DFT results

With r2SCAN+U, we obtain for CaMg30CrO32 (No. 123) a net moment of 0.1 μB/atom. With r2SCAN meta-GGA, we obtain for V4NiRh4 (No. 139) a net moment of 0.0 μB/atom.